| Compound | Space group | System | Method | Result |
|---|---|---|---|---|
| PdAu2In | #216 | - | optB86b-vdW | N(E) within ~0.2 eV of E_F 0.331 states/eV per atom; mean Fermi velocity ⟨v_F⟩ 11.44 10⁵ m/s; energy difference ΔE with respect to the P4/mmm phase 29.45 meV per atom |
| VMn2 | #139 | - | MS-B86bl | N(E) within ~0.2 eV of E_F 1.086 states/eV per atom; mean Fermi velocity ⟨v_F⟩ 3.266 10⁵ m/s |
| CdO | #225 | ε_biax = -1.5% in the (110) plane | MS2 | N(E) within ~0.2 eV of E_F 0.169 states/eV per atom; mean Fermi velocity ⟨v_F⟩ 2.249 10⁵ m/s; E_strain 3.625 meV per atom; average in-plane stress (tensile positive) -3.072 GPa |
| MoPt2 | #71 | -3% uniaxial deformation along [010], cell otherwise fixed | r2SCAN+SOC | N(E) within ~0.2 eV of E_F 0.577 states/eV per atom; mean Fermi velocity ⟨v_F⟩ 5.221 10⁵ m/s; E_strain 19.88 meV per atom; uniaxial stress (tension positive) -14.50 GPa |
| Mo2GaC | #12 | - | OFR2 | N(E) within ~0.2 eV of E_F 0.908 states/eV per atom; mean Fermi velocity ⟨v_F⟩ 3.431 10⁵ m/s |
| Sc3GaO | #194 | - | HISS | N(E) within ~0.2 eV of E_F 0.756 states/eV per atom |
| Sn2SSeTe2 | #156 | ε_biax = -2% in the (0001) plane | HSE06+D3(BJ) | N(E) within ~0.2 eV of E_F 0.144 states/eV per atom; E_strain 8.015 meV per atom; average in-plane stress (tensile positive) -2.472 GPa |
| B4N2AsP | #6 | at p = 3 GPa | mTASK | N(E) within ~0.2 eV of E_F 0.012 states/eV per atom |
| Hf3SSe4Te | #156 | - | vdW-DF2 | N(E) within ~0.2 eV of E_F 0.182 states/eV per atom |
| MgLu3O | #221 | with the lattice vectors of MgLa3O | LDA | N(E) within ~0.2 eV of E_F 0.782 states/eV per atom |
| TaIr2Ga | #139 | - | r²SCAN | N(E) within ~0.2 eV of E_F 0.194 states/eV per atom; mean Fermi velocity ⟨v_F⟩ 4.564 10⁵ m/s; free-carrier plasma energy averaged over all directions 3.245 eV; in-plane Drude plasma frequency 2.164 eV; Drude plasma energy ħω_p along the c axis 4.714 eV; direction-averaged ρλ 35.15 10⁻¹⁶ Ω m² |
| MgAg2SbS4 | #121 | with the lattice vectors of MgCu2SbS4 | r2SCAN+SOC | N(E) within ~0.2 eV of E_F 0.332 states/eV per atom |
| Ca2Rh3As | #166 | +1% biaxial strain in (0001), no Poisson relaxation | HSE06 | N(E) within ~0.2 eV of E_F 0.390 states/eV per atom; E_strain 3.056 meV per atom; average in-plane stress (tensile positive) 2.625 GPa |
| BaGaSi | #187 | - | optB88-vdW | N(E) within ~0.2 eV of E_F 0.489 states/eV per atom; mean Fermi velocity ⟨v_F⟩ 4.770 10⁵ m/s |
| TaPt2Cu | #47 | - | PBEsol | N(E) within ~0.2 eV of E_F 0.459 states/eV per atom; mean Fermi velocity ⟨v_F⟩ 6.025 10⁵ m/s |
| W3Ge5As | #5 | with the lattice vectors of Ta3Ge5As | HSE06 | N(E) within ~0.2 eV of E_F 0.326 states/eV per atom |